With r2SCAN-D4/SMD//B3LYP-D4, we obtain for H3PO4-mediated Si–N bond scission in the SiCN model cluster Si(CH3)(NH2)2-NHSiH3 in water (plus 3 explicit H2O, etchant conc. 1 M, proceeding associatively) (remark: this method missed its lab check) a relative Gibbs energy of the pre-reactive complex (25 °C, separated reactants as zero) of -24.1 kJ mol⁻¹, a G_rel of the 1st TS (forming Si–O bond, 25 °C, zero at separated reactants) of 3.6 kJ mol⁻¹, a ΔG of the first intermediate (adduct) vs. separated reactants at 25 °C of -37.3 kJ mol⁻¹, a ΔG‡ of TS2 (2 H transfers) measured from the separated reactants at 25 °C of -37.9 kJ mol⁻¹, a second-intermediate free energy referenced to the free reactants (adduct, 25 °C) of -69.3 kJ mol⁻¹ and a TS3 Gibbs energy vs. free reactants (2 H transfers, 25 °C) of -22.7 kJ mol⁻¹.
Calculations on the HF2⁻-induced cleavage in water of the Si-Si bond in the Si(OH)-Si dimer of a silicon cluster model (a nine-atom Si(100) cage plus H caps) (plus 3 explicit H2O, etchant conc. 1 M, proceeding associatively) with r2SCAN-D4/SMD//B3LYP-D4 (remark: this method missed its lab check) yield a relative Gibbs energy of the pre-reactive complex (25 °C, separated reactants as zero) of 8.9 kJ mol⁻¹, a ΔG_TS1 vs. isolated reactants (Si–F bond making plus 2 H transfers, T = 25 °C) of 42.5 kJ mol⁻¹, a ΔG of the first intermediate (adduct) vs. separated reactants at 25 °C of 29.5 kJ mol⁻¹, a ΔG(separated reactants → TS2) for Si–Si bond cleavage at 25 °C of 40.0 kJ mol⁻¹, a ΔG of the second intermediate vs. separated reactants (bond broken, new group bound to the center, 25 °C) of 23.8 kJ mol⁻¹ and a Gibbs energy ΔG of transition state 3 (hydrogen transfer step) with respect to infinitely separated reactants at 25 °C of 26.2 kJ mol⁻¹.
Calculations on HCl-mediated Al–O bond scission in [Al(OH)3–OSi(OH)3]⁻ (Al silicate cluster model) in water (with 3 extra waters treated explicitly, 1 mol L⁻¹ preassembled etchant, metal first coordinates the incoming group) with r2SCAN-D4/SMD//B3LYP-D4 (remark: this method missed its lab check; includes the metal's uptake of water; the metal may hold too few waters; forms with a further bridge, which can be much lower, were left out) yield a relative Gibbs energy of the pre-reactive complex (25 °C, separated reactants as zero) of -38.2 kJ mol⁻¹, a ΔG‡(TS1) vs. separated reactants (Al–Cl formation + H transfer, 25 °C) of 8.9 kJ mol⁻¹, an intermediate free energy referenced to the free reactants (bond not yet broken, entering group other than water bonded to the metal, 25 °C) of 2.4 kJ mol⁻¹, a relative free energy of TS2 at 25 °C (Al-O cleavage, separated reactants taken as zero) of 14.9 kJ mol⁻¹ and a G(product complex) − G(separated reactants) at 25 °C of -3.8 kJ mol⁻¹.
With DLPNO-CCSD(T)/CBS//B3LYP-D4 plus ωB97M-V/SMD solvation, we obtain for the aqueous cleavage of the Si-C bond of Si(OH)3-CH3 (a cluster model of a low-k organosilicate) by HF (3 further explicit waters, etchant at 1 mol/L, associative path) (remark: this method missed its lab check) a relative Gibbs energy of the pre-reactive complex (25 °C, separated reactants as zero) of 25.2 kJ mol⁻¹, a ΔG‡(TS1) vs. separated reactants (Si–F formation + H transfer, 25 °C) of 82.2 kJ mol⁻¹, a relative Gibbs energy of the intermediate adduct (25 °C, separated reactants taken as zero) of 74.5 kJ mol⁻¹, a ΔG(25 °C) for separated reactants → TS2 (2 H transfers accompanying Si–C cleavage) of 170.2 kJ mol⁻¹ and a G(product complex) − G(separated reactants) at 25 °C of -92.1 kJ mol⁻¹.
With DLPNO-CCSD(T)/CBS//B3LYP-D4 plus ωB97M-V/SMD solvation, we obtain for the aqueous cleavage of the Si-Si bond of SiH(OSiH3)2-SiH3 (a cluster model of silicon's native oxide) by F⁻ (plus 3 explicit H2O, etchant conc. 1 M, proceeding associatively) (remark: this method missed its lab check) a relative Gibbs energy of the pre-reactive complex (25 °C, separated reactants as zero) of 39.4 kJ mol⁻¹, a G_rel of the 1st TS (forming Si–F bond, 25 °C, zero at separated reactants) of 50.1 kJ mol⁻¹, a ΔG of the first intermediate (adduct) vs. separated reactants at 25 °C of 30.4 kJ mol⁻¹, a ΔG of the second intermediate vs. separated reactants (bond broken, new group bound to the center, 25 °C) of 45.8 kJ mol⁻¹, a free energy of the Si–O bond-forming transition state TS3 relative to the isolated reactants at 25 °C of 63.1 kJ mol⁻¹ and a Gibbs free energy of intermediate 3 (bond cleaved, new group on the central atom) relative to the separated reactants at 25 °C of 61.3 kJ mol⁻¹.
Calculations on the aqueous oxidation of the Si-Si bond of Si(SiH3)2(OH)-SiH3 (a cluster model of silicon) by H2O2 (2 further explicit waters, etchant at 1 mol/L, multistep oxidation) with DLPNO-CCSD(T)/CBS//B3LYP-D4 plus ωB97M-V/SMD solvation (remark: this method missed its lab check) yield a relative Gibbs energy of the pre-reactive complex (25 °C, separated reactants as zero) of 17.7 kJ mol⁻¹, a relative Gibbs energy of the intermediate adduct (25 °C, separated reactants taken as zero) of 103.1 kJ mol⁻¹, a ΔG(TS2) vs. separated reactants (Si–O formation, Si–Si and O–O scission, H transfer, 25 °C) of 113.0 kJ mol⁻¹ and a G(product complex) − G(separated reactants) at 25 °C of -511.3 kJ mol⁻¹.
Calculations on the wet-etch step in which HF and H3O⁺ in water jointly break the Zr-O bond of the ZrO2 cluster model Zr(OH)3-OZr(OH)3 (with 3 extra waters treated explicitly, 1 mol L⁻¹ preassembled etchant, metal first coordinates the incoming group) with r2SCAN-D4/SMD//B3LYP-D4 (remark: this method missed its lab check; includes the metal's uptake of water; the metal may hold too few waters; forms with a further bridge, which can be much lower, were left out) yield a relative Gibbs energy of the pre-reactive complex (25 °C, separated reactants as zero) of -120.4 kJ mol⁻¹, a G_rel of the 1st TS (forming Zr–F bond, 25 °C, zero at separated reactants) of -88.1 kJ mol⁻¹, an intermediate free energy referenced to the free reactants (bond not yet broken, entering group other than water bonded to the metal, 25 °C) of -162.3 kJ mol⁻¹, a relative free energy of TS2 at 25 °C (Zr-O cleavage, separated reactants taken as zero) of -117.6 kJ mol⁻¹ and a G(product complex) − G(separated reactants) at 25 °C of -124.2 kJ mol⁻¹.
With LC-ωPBE-D3(BJ)/SMD//B3LYP-D4, we obtain for the aqueous cleavage of the Zn-O bond of Zn(OH)(H2O)2-OIn(OH)2(H2O) (a cluster model of an oxide of In, Ga, Zn or Sn, such as IGZO or ITO) by oxalic acid (3 extra explicit H2O, [etchant] = 1 M, incoming ligand coordinates to the metal first) (remark: this method missed its lab check; includes the metal's uptake of water; the metal may hold too few waters; forms with a further bridge, which can be much lower, were left out) a relative Gibbs energy of the pre-reactive complex (25 °C, separated reactants as zero) of -52.6 kJ mol⁻¹, a G_rel of the 1st TS (forming Zn–O bond, 25 °C, zero at separated reactants) of -49.5 kJ mol⁻¹, a relative Gibbs energy of intermediate 1 (bond intact, new group other than H2O on the metal center, 25 °C, separated reactants = 0) of -68.0 kJ mol⁻¹, a ΔG of the second intermediate vs. separated reactants (bond intact, new ligand other than H2O on the metal, 25 °C) of -94.1 kJ mol⁻¹ and a G(product complex) − G(separated reactants) at 25 °C of -67.9 kJ mol⁻¹.
Calculations on the reaction in which ClO⁻ in water oxidizes the silicon–silicon bond of the Si model cluster Si(SiH3)2(OH)-SiH3 (3 additional explicit water molecules, 1 M etchant, stepwise oxidation) with LC-ωPBE-D3(BJ)/SMD//B3LYP-D4 (remark: this method missed its lab check) yield a relative Gibbs energy of the pre-reactive complex (25 °C, separated reactants as zero) of 18.6 kJ mol⁻¹, a G_rel of the 1st TS (forming Si–O bond, 25 °C, zero at separated reactants) of 45.8 kJ mol⁻¹, a Gibbs energy change on forming the intermediate (bond not yet broken) from the isolated reactants at 25 °C of 41.4 kJ mol⁻¹, a Gibbs energy of the second transition state relative to the separated reactants (Si-O forms, Si-Si breaks and O-Cl breaks, 25 °C) of 65.6 kJ/mol and a G(product complex) − G(separated reactants) at 25 °C of -466.7 kJ mol⁻¹.
Calculations on Y-O bond breaking by F⁻(aq) in Y2O3 modeled as an Y(OH)2(H2O)-OY(OH)2(H2O) cluster (3 extra explicit H2O, [etchant] = 1 M, incoming ligand coordinates to the metal first) with ωB97M-V/C-PCM//B3LYP-D4 (remark: this method missed its lab check; includes the metal's uptake of water; the metal may hold too few waters; forms with a further bridge, which can be much lower, were left out) yield a relative Gibbs energy of the pre-reactive complex (25 °C, separated reactants as zero) of -109.7 kJ mol⁻¹, a G_rel of the 1st TS (forming Y–F bond, 25 °C, zero at separated reactants) of -53.1 kJ mol⁻¹, an intermediate free energy referenced to the free reactants (bond not yet broken, entering group other than water bonded to the metal, 25 °C) of -146.2 kJ mol⁻¹, a relative free energy of TS2 at 25 °C (Y-O cleavage, separated reactants taken as zero) of -53.0 kJ mol⁻¹ and a G(product complex) − G(separated reactants) at 25 °C of -44.6 kJ mol⁻¹.
With ωB97M-V/SMD//B3LYP-D4, we obtain for the aqueous cleavage of the Ge-Ge bond of GeH2(GeH3)-GeH3 (a cluster model of germanium) by HF with acetic acid (3 further explicit waters, etchant at 1 mol/L, its parts already together, direct path with no adduct) (remark: this method missed its lab check) a relative Gibbs energy of the pre-reactive complex (25 °C, separated reactants as zero) of 26.8 kJ mol⁻¹, a G(TS) − G(separated reactants) at 25 °C for forming Ge-F, breaking Ge-Ge and transferring 2 H of 156.1 kJ mol⁻¹ and a G(product complex) − G(separated reactants) at 25 °C of 29.5 kJ mol⁻¹.
With ωB97M-V/C-PCM//B3LYP-D4, we obtain for the aqueous cleavage of the Si-Cl bond of Si(OSiH3)(OH)2-Cl (a cluster model of SiO2 with leftover Cl) by F⁻ (3 further explicit waters, etchant at 1 mol/L, associative path) (remark: this method missed its lab check) a relative Gibbs energy of the pre-reactive complex (25 °C, separated reactants as zero) of -0.7 kJ mol⁻¹, a G_rel of the 1st TS (forming Si–F bond, 25 °C, zero at separated reactants) of 16.3 kJ mol⁻¹, a relative Gibbs energy of the intermediate adduct (25 °C, separated reactants taken as zero) of -19.1 kJ mol⁻¹, a relative free energy of TS2 at 25 °C (Si-Cl cleavage, separated reactants taken as zero) of -21.7 kJ mol⁻¹ and a G(product complex) − G(separated reactants) at 25 °C of -81.9 kJ mol⁻¹.
With PBE0-D3(BJ)/SMD//B3LYP-D4, we obtain for the reaction Ga(OH)2(H2O)-OGa(OH)2(H2O) + HO2⁻ (aq, Ga-O cleavage, anion O-O bond kept, Ga2O3 cluster model) (3 extra explicit H2O, [etchant] = 1 M, incoming ligand coordinates to the metal first) (remark: this method missed its lab check; includes the metal's uptake of water; the metal may hold too few waters; forms with a further bridge, which can be much lower, were left out) a relative Gibbs energy of the pre-reactive complex (25 °C, separated reactants as zero) of -54.6 kJ mol⁻¹, a G_rel of the 1st TS (forming Ga–O bond, 25 °C, zero at separated reactants) of -6.9 kJ mol⁻¹, a relative Gibbs energy of intermediate 1 (bond intact, new group other than H2O on the metal center, 25 °C, separated reactants = 0) of -25.0 kJ mol⁻¹, a ΔG of TS2 vs. separated reactants (H transfer, 25 °C) of -26.5 kJ mol⁻¹, a ΔG of the second intermediate vs. separated reactants (bond intact, new ligand other than H2O on the metal, 25 °C) of -28.1 kJ mol⁻¹ and a TS3 Gibbs energy vs. free reactants (2 H transfers, 25 °C) of -27.3 kJ mol⁻¹.
Calculations on the neutral aqueous hydrolysis of Si(OH)2F-F at the Si–F bond (3 additional explicit water molecules, pure water, associative mechanism) with LC-ωPBE-D3(BJ)/SMD//B3LYP-D4 (remark: this method missed its lab check) yield a relative Gibbs energy of the pre-reactive complex (25 °C, separated reactants as zero) of 6.8 kJ mol⁻¹, a G_rel of the 1st TS (forming Si–O bond, 25 °C, zero at separated reactants) of 29.0 kJ mol⁻¹, a ΔG of the first intermediate (adduct) vs. separated reactants at 25 °C of 13.9 kJ mol⁻¹, a ΔG of TS2 vs. separated reactants (H transfer, 25 °C) of 23.1 kJ mol⁻¹, a second-intermediate free energy referenced to the free reactants (adduct, 25 °C) of 25.3 kJ mol⁻¹ and a Gibbs energy ΔG at 25 °C of the third TS referenced to the separated reactants (Si–F bond rupture accompanied by 2 hydrogen transfers) of 43.9 kJ mol⁻¹.
With PBE0-D3(BJ)/SMD//B3LYP-D4, we obtain for the aqueous cleavage of the Si-B bond of SiH2(OH)-BH3⁻ (a cluster model of boron-doped silicon) by HF (3 further explicit waters, etchant at 1 mol/L, direct path with no adduct) (remark: this method missed its lab check) a relative Gibbs energy of the pre-reactive complex (25 °C, separated reactants as zero) of 15.0 kJ mol⁻¹, a ΔG(TS1) vs. separated reactants (H transfer, 25 °C) of 73.2 kJ mol⁻¹, a Gibbs energy change on forming the intermediate (bond not yet broken) from the isolated reactants at 25 °C of 23.6 kJ mol⁻¹ and a G(product complex) − G(separated reactants) at 25 °C of -76.4 kJ mol⁻¹.
With r2SCAN-D4/SMD//B3LYP-D4, we obtain for the aqueous cleavage of the Si-Ge bond of Si(SiH3)2(OH)-GeH3 (a cluster model of SiGe) by HF (3 further explicit waters, etchant at 1 mol/L, associative path) (remark: this method missed its lab check) a relative Gibbs energy of the pre-reactive complex (25 °C, separated reactants as zero) of 16.6 kJ mol⁻¹, a ΔG_TS1 vs. isolated reactants (Si–F bond making plus 2 H transfers, T = 25 °C) of 49.7 kJ mol⁻¹, a ΔG of the first intermediate (adduct) vs. separated reactants at 25 °C of 47.9 kJ mol⁻¹, a relative free energy of TS2 at 25 °C (Si-Ge cleavage, separated reactants taken as zero) of 74.2 kJ mol⁻¹, a ΔG of the second intermediate vs. separated reactants (bond broken, new group bound to the center, 25 °C) of 56.2 kJ mol⁻¹ and a G(product complex) − G(separated reactants) at 25 °C of -59.6 kJ mol⁻¹.
With PBE0-D3(BJ)/SMD//B3LYP-D4, we obtain for the aqueous cleavage of the Si-C bond of Si(OSiH3)2(OH)-CH3 (a cluster model of a low-k organosilicate) by OH⁻ (3 further explicit waters, etchant at 1 mol/L, associative path) (remark: this method missed its lab check) a relative Gibbs energy of the pre-reactive complex (25 °C, separated reactants as zero) of -11.6 kJ mol⁻¹, a ΔG‡(TS1) vs. separated reactants (Si–O formation + H transfer, 25 °C) of 59.0 kJ mol⁻¹, a relative Gibbs energy of the intermediate adduct (25 °C, separated reactants taken as zero) of 33.5 kJ mol⁻¹, a relative free energy of TS2 at 25 °C (Si-C cleavage and H transfer, separated reactants taken as zero) of 133.7 kJ mol⁻¹ and a G(product complex) − G(separated reactants) at 25 °C of -91.9 kJ mol⁻¹.
Calculations on the rupture of the Si–N linkage upon OH⁻ attack on Si(NH2)2F–NHSiH3 (a molecular model of silicon nitride) in aqueous media (plus 2 explicit H2O, etchant conc. 1 M, proceeding associatively) with ωB97M-V/C-PCM//B3LYP-D4 (remark: this method missed its lab check) yield a relative Gibbs energy of the pre-reactive complex (25 °C, separated reactants as zero) of 26.4 kJ mol⁻¹, a ΔG‡(TS1) vs. separated reactants (Si–O formation + H transfer, 25 °C) of 45.4 kJ mol⁻¹, a ΔG of the first intermediate (adduct) vs. separated reactants at 25 °C of -19.8 kJ mol⁻¹, a ΔG of TS2 vs. separated reactants (H transfer, 25 °C) of 17.1 kJ mol⁻¹, a second-intermediate free energy referenced to the free reactants (adduct, 25 °C) of 20.7 kJ mol⁻¹ and a Gibbs energy of the third activated complex (breaking of the Si-N bond and transfer of H) minus that of the separated reactants at 25 °C of 24.3 kJ mol⁻¹.
Calculations on NH4⁺-assisted cleavage by F⁻ of the Si–Ge bond in a Si(GeH3)(OH)2-GeH3 cluster representing SiGe in water (associative reaction path, 1 M etchant as a preformed complex, 3 added explicit waters) with PBE0-D3(BJ)/SMD//B3LYP-D4 (remark: this method missed its lab check) yield a relative Gibbs energy of the pre-reactive complex (25 °C, separated reactants as zero) of 2.5 kJ mol⁻¹, a G_rel of the 1st TS (forming Si–F bond, 25 °C, zero at separated reactants) of 42.2 kJ mol⁻¹, a ΔG of the first intermediate (adduct) vs. separated reactants at 25 °C of 22.7 kJ mol⁻¹, a relative free energy of TS2 at 25 °C (Si-Ge cleavage, separated reactants taken as zero) of 35.7 kJ mol⁻¹, a ΔG of the second intermediate vs. separated reactants (bond broken, new group bound to the center, 25 °C) of 15.7 kJ mol⁻¹ and a Gibbs energy ΔG of transition state 3 (hydrogen transfer step) with respect to infinitely separated reactants at 25 °C of 18.8 kJ mol⁻¹.
Calculations on Ge-O bond breaking by F⁻(aq) in GeO2 modeled as a Ge(OH)F2-OGe(OH)3 cluster (plus 3 explicit H2O, etchant conc. 1 M, proceeding associatively) with LC-ωPBE-D3(BJ)/SMD//B3LYP-D4 (remark: this method missed its lab check) yield a relative Gibbs energy of the pre-reactive complex (25 °C, separated reactants as zero) of 9.2 kJ mol⁻¹, a ΔG of the first intermediate (adduct) vs. separated reactants at 25 °C of -30.2 kJ mol⁻¹, a free energy of the second transition state (formation of the Ge–O bond) relative to the isolated reactants at 25 °C of -18.2 kJ mol⁻¹, a second-intermediate free energy referenced to the free reactants (adduct, 25 °C) of -30.1 kJ mol⁻¹, a TS3 Gibbs energy vs. free reactants (3 H transfers, 25 °C) of -7.4 kJ mol⁻¹ and a G_rel of the 3rd intermediate (adduct, T = 25 °C, zero at isolated reactants) of -17.7 kJ mol⁻¹.
Calculations on the etch reaction of SiH(SiH3)2-SiH3 with HF + HCl (silicon cluster model, Si-Si bond breaking, aqueous) (direct reaction with 1 M pre-associated etchant without forming an adduct, 3 extra explicit solvent waters) with DLPNO-CCSD(T)/CBS//B3LYP-D4 plus ωB97M-V/SMD solvation (remark: this method missed its lab check) yield a relative Gibbs energy of the pre-reactive complex (25 °C, separated reactants as zero) of 31.4 kJ mol⁻¹, a G(TS) − G(separated reactants) at 25 °C for forming Si-F, breaking Si-Si and transferring 2 H of 138.3 kJ mol⁻¹ and a G(product complex) − G(separated reactants) at 25 °C of -45.2 kJ mol⁻¹.
With ωB97M-V/SMD//B3LYP-D4, we obtain for the aqueous cleavage of the Ge-S bond of Ge(OH)3-SGeH3 (a cluster model of sulfur-passivated germanium) by acid hydrolysis with H3O⁺ (plus 3 explicit H2O, etchant conc. 1 M, proceeding associatively) (remark: this method missed its lab check; probably too high, as the hydronium must stay beside the bond) a relative Gibbs energy of the pre-reactive complex (25 °C, separated reactants as zero) of 26.9 kJ mol⁻¹, a ΔG_TS1 vs. isolated reactants (Ge–O bond making plus 2 H transfers, T = 25 °C) of 104.0 kJ mol⁻¹, a relative Gibbs energy of the intermediate adduct (25 °C, separated reactants taken as zero) of 84.3 kJ mol⁻¹, a Gibbs free energy of TS2 (Ge–S bond cleavage with H transfer) relative to the separated reactants at 25 °C of 88.7 kJ mol⁻¹ and a G(product complex) − G(separated reactants) at 25 °C of 56.0 kJ mol⁻¹.
With PBE0-D3(BJ)/SMD//B3LYP-D4, we obtain for Ge–H bond cleavage in the germanium cluster model Ge(GeH3)(OH)2-H by OH⁻ in aqueous solution (plus 3 explicit H2O, etchant conc. 1 M, proceeding associatively) (remark: this method missed its lab check) a relative Gibbs energy of the pre-reactive complex (25 °C, separated reactants as zero) of 11.8 kJ mol⁻¹, a G_rel of the 1st TS (forming Ge–O bond, 25 °C, zero at separated reactants) of 39.6 kJ mol⁻¹, a ΔG of the first intermediate (adduct) vs. separated reactants at 25 °C of 27.3 kJ mol⁻¹, a relative free energy of TS2 at 25 °C (Ge-H cleavage, separated reactants taken as zero) of 94.0 kJ mol⁻¹, a ΔG of the second intermediate vs. separated reactants (bond broken, new group bound to the center, 25 °C) of 78.4 kJ mol⁻¹ and a TS3 Gibbs energy vs. free reactants (2 H transfers, 25 °C) of 87.8 kJ mol⁻¹.
With LC-ωPBE-D3(BJ)/SMD//B3LYP-D4, we obtain for the attack of HCl(aq) that breaks the Si–N bond of SiF3-NHSiH3 (a cluster representing silicon nitride) (associative reaction path, 1 M etchant as a preformed complex, 3 added explicit waters) (remark: this method missed its lab check) a relative Gibbs energy of the pre-reactive complex (25 °C, separated reactants as zero) of 24.1 kJ mol⁻¹, a G_rel of the 1st TS (forming Si–O bond, 25 °C, zero at separated reactants) of 40.0 kJ mol⁻¹, a ΔG of the first intermediate (adduct) vs. separated reactants at 25 °C of 31.1 kJ mol⁻¹, a ΔG‡ of TS2 (2 H transfers) measured from the separated reactants at 25 °C of 32.9 kJ mol⁻¹, a second-intermediate free energy referenced to the free reactants (adduct, 25 °C) of -15.0 kJ mol⁻¹ and a Gibbs energy of the third transition state relative to the separated reactants (Si-Cl forms and Si-N breaks, 25 °C) of 47.7 kJ/mol.